BLiO4Si (I-4), neutral native O interstitial (O_{i}), 35-atom supercell by GGA-PBEsol → greatest distance moved by any host atom 0.391 Å
zirconium ditelluride (ZrTe2) (P-3m1), neutral Li at an interstitial site (Li_{i}), 27-atom supercell by PBE+D3(BJ) → greatest distance moved by any host atom 0.052 Å
HgMg2 (Pnma), neutral native Hg interstitial (Hg_{i}), 24-atom supercell by GGA-PBEsol → greatest distance moved by any host atom 1.413 Å
Al5As6Ga (Cm), neutral H at an interstitial site (H_{i}), 36-atom supercell by GGA-PBE → greatest distance moved by any host atom 0.510 Å
body-centered tetragonal lithium boron nitride, neutral Li vacancy defect (Vac_{Li}) (8-fold site), 24-atom supercell by GGA-PBEsol → greatest distance moved by any host atom 1.223 Å
lithium thioantimonite (Li3SbS3) (R-3), neutral H at an interstitial site (H_{i}), 28-atom supercell by GGA-PBEsol → greatest distance moved by any host atom 0.429 Å
Ge2Si3 (Cm), neutral Li at an interstitial site (Li_{i}), 30-atom supercell by GGA-PBE → greatest distance moved by any host atom 0.104 Å
Al2Ga2InN5 (R3m), neutral Cu at an interstitial site (Cu_{i}), 30-atom supercell by GGA-PBEsol → greatest distance moved by any host atom 0.144 Å
GeSi3 (P-4m2), neutral O interstitial, 32-atom cell by GGA-PBEsol → greatest distance moved by any host atom 0.427 Å
wurtzite boron phosphide, neutral Cu at an interstitial site (Cu_{i}), 36-atom supercell by GGA-PBE → greatest distance moved by any host atom 0.076 Å
SnSi2Ge3 (Cm), neutral Sn interstitial, 36-atom cell by GGA-PBE → greatest distance moved by any host atom 2.541 Å
layered rock salt sodium indate, neutral native O interstitial (O_{i}), (0001) biaxial strain ε = +2.4% (indexed on the ordered crystal's axes), 28 atoms per cell by GGA-PBE → greatest distance moved by any host atom 0.577 Å
AlB2-type titanium diboride, neutral H at an interstitial site (H_{i}), 24-atom supercell by r²SCAN → greatest distance moved by any host atom 0.035 Å
CNbTa (P2/m), neutral native C interstitial (C_{i}), 24-atom supercell by GGA-PBE → greatest distance moved by any host atom 0.123 Å
HfZrSn2S4Se4 (P3m1), neutral O interstitial, 36-atom cell by rev-vdW-DF2 → greatest distance moved by any host atom 0.722 Å
C5TiWZr3 (R3m), neutral antisite W on the Zr sublattice (W_{Zr}) (site 2 of 3), 30-atom supercell by r²SCAN (remark: doubtful: the cells may differ in a second way, such as a distortion that only some of them made, so their differences needn't come from the stated change) → greatest distance moved by any host atom 0.148 Å
In3AsSb2 (P-3m1), neutral H interstitial, 24-atom cell by GGA-PBEsol → greatest distance moved by any host atom 0.587 Å
beta-magnesium silicide, neutral native Si interstitial (Si_{i}), 24-atom supercell by GGA-PBEsol → greatest distance moved by any host atom 0.075 Å
hexagonal cadmium telluride, neutral O at an interstitial site (O_{i}), 36-atom supercell by GGA-PBEsol → greatest distance moved by any host atom 0.987 Å
Al6Fe (Cmcm), neutral O at an interstitial site (O_{i}), 28-atom supercell by GGA-PBEsol → greatest distance moved by any host atom 0.442 Å
chalcopyrite AgInSe2 (I-42d), neutral In interstitial, 32-atom cell by r²SCAN → greatest distance moved by any host atom 1.782 Å
Li5O9P2V (I4/mcm), neutral native Li interstitial (Li_{i}), 34-atom supercell by GGA-PBE → greatest distance moved by any host atom 0.302 Å
In4Sb3As (P-43m), neutral As interstitial, 32-atom cell by GGA-PBE → greatest distance moved by any host atom 1.353 Å
MoSTe3W (P3m1), neutral native Te interstitial (Te_{i}), 24-atom supercell by r2SCAN+rVV10 → greatest distance moved by any host atom 0.499 Å